r2SCAN run on ScPd3Sn2 (Cmmm, no. 65) finished: imaginary dielectric function ε2 (interband only) at 3 eV = 11, imaginary dielectric function ε2 (interband only) at 5 eV = 11
r2SCAN run on BaCa5Ag6 (Cmmm) finished: imaginary dielectric function ε2 (interband only) at 0.5 eV = 59, imaginary dielectric function ε2 (interband only) at 0.75 eV = 16, imaginary dielectric function ε2 (interband only) at 1 eV = 6.5, imaginary dielectric function ε2 (interband only) at 1.25 eV = 5.3, imaginary dielectric function ε2 (interband only) at 1.5 eV = 6.5, imaginary dielectric function ε2 (interband only) at 2 eV = 9.5